Calculated properties

crystal; space group; system; functional; remark; shortest Cd-Te bond (at the Te core) [Å]; longest Cd-Te bond (at the Te core) [Å]; Te-Te bond length (at the Te core) [Å]
CdTe; F-43m; undissociated 60° dislocation, Burgers vector 1/2⟨110⟩, line along ⟨110⟩, glide plane (111), lowest core structure found, dipole array with cores 22 Å apart; r²SCAN; not checked against measurements; 2.74; 3.04; 2.82